First-principles data

According to r²SCAN, Ba2Cu2Se3 (P4212) has a density ρ of 5.02 g cm⁻³, a ΔE vs. competing phases of 39 meV/atom, an atomization energy per atom of 4.17 eV atom⁻¹ and a density of states at the Fermi level of 0.02 per eV per atom.
At the r²SCAN level, Cu2Mn4BaKAs5 (I4mm) shows an enthalpy of formation of -0.6 eV atom⁻¹.
According to r²SCAN, V11As12 (R-3) has a highest magnetic moment on any atom of 1.53 μ_B, a J_s of 0.21 T, a magnitude of the spin polarization at the Fermi level of 38 % and a magnetic energy difference ΔE = E_other − E_FM (lowest-energy other order) of -26 meV per magnetic atom.
At the r2SCAN+U level, CuLiAsO4 (P42/m) shows a volume per atom of 12 Å3/atom.
At the r2SCAN+rVV10 level, Y2SbO5 (P1) shows a density ρ of 5.73 g cm⁻³, a ΔE vs. competing phases of 65 meV/atom and an atomization energy per atom of 6.29 eV atom⁻¹.
According to r²SCAN, the (211) surface of B2S (I41/amd) has a surface energy γ of 1.6 J/m^2.
At the r2SCAN+rVV10 level, LaIBr2 (P21/m) shows a density ρ of 5.31 g cm⁻³ and an atomization energy per atom of 4.29 eV atom⁻¹.
According to r2SCAN+D4, antimony (010) (Imma) has a surface energy γ of 0.4 J/m^2.
At the r²SCAN level, In3GdO6 (Pc) (remark: the magnetic order is undecided) shows a highest magnetic moment on any atom of 6.84 μ_B, a J_s of 0.00 T and a magnetic energy difference ΔE = E_other − E_FM (lowest-energy other order) of -1 meV per magnetic atom.
At the r²SCAN level, AuPdCo2Ge2 (Amm2) shows an enthalpy of formation of 0.0 eV atom⁻¹.
According to PET-MAD, harmonic, on a structure that the potential relaxed and DFT didn't, Sc2Mg2O5 (Cmcm) has a lowest Γ-point optical phonon frequency from a machine-learned potential (negative if imaginary) of 75 1/cm, a highest Γ-point phonon frequency without LO-TO splitting (machine-learning potential) of 703 1/cm, a MLIP-predicted frequency of the softest cell-doubling mode (negative for an unstable mode) of 47 1/cm, a most negative phonon frequency (MLIP, 0 if no imaginary modes) of 0 1/cm, a maximum phonon frequency (machine-learning potential) of 730 1/cm and an average phonon frequency from a machine-learning interatomic potential of 375 1/cm.
At the r²SCAN level, Ni2CoMn2 (C2/m) shows a density ρ of 8.10 g cm⁻³, a ΔE vs. competing phases of 126 meV/atom, an atomization energy per atom of 4.21 eV atom⁻¹ and a density of states at the Fermi level of 0.62 per eV per atom.
According to r²SCAN, RuSr2H6 (Fm-3m) has a G of 35 GPa and an elastic modulus of 85 GPa.
At the r²SCAN level, Rh3ScO6 (P21/c) shows a volume per atom of 11 Å3/atom.
At the r2SCAN+DMFT at 600 K with a fixed double counting level, Mg3NiAlMo6N12 (P312) (double counting: fixed, bands: r2scan, kelvin: 600) shows a percentage of magnetic-ion-derived states at the poorer edge of the DMFT gap E_g, reported as 0 if E_g is zero or set by a wide band of 0.00 %.
At the r2SCAN+U level, FeSrP2O7 (P21/c) shows a bulk elastic modulus of 70 GPa.
According to HSE06, Sc2Mn2Sr3As2O5 (I4/mmm) has a volume per atom of 17 Å3/atom.
At the r²SCAN level, Al4CoFe3 (P1) shows a magnetic moment of 0.0 μB per atom.
At the HSE06 level, OsScO4 (I41md) shows a mean altermagnetic spin-splitting energy calculated with the HSE06 hybrid functional of 0.156 eV.
According to r2SCAN+U, Ru4Co3KO12 (Im-3) has a bulk elastic modulus of 219 GPa.
According to r²SCAN, B1 magnesium sulphide has a G of 58 GPa and an elastic modulus of 139 GPa.
At the r2SCAN+U+rVV10 level, FeRhO6S (P1) shows a magnetic moment of 0.0 μB per atom.
At the r²SCAN level, Si2O3F2 (R-3m) shows an enthalpy of formation of -3.2 eV atom⁻¹.
According to r²SCAN, OsFe4 (Fmmm) has a volume per atom of 12 Å3/atom.